Simulation summary

According to r2SCAN+rVV10, the (130) SnRb₂As₂ surface (Ibam, no. 72) has a surface energy per unit area of 0.30 J/m². At the r²SCAN level, the (100) arsenopyrite-type FeAsTe surface (NSP calculation) shows a surface energy per unit area of 0.82 J/m².